r2SCAN on HSE06 geometries gives Ni at the B position (Ni_B) in zinc-blende BN (-1 charge state, spin-1, near-Cs symmetry) a net spin magnetization summed over all B sites of 0.04 electrons, a net spin magnetization summed over all N sites of 0.53 electrons and a net spin magnetization summed over all Ni sites of 1.43 electrons.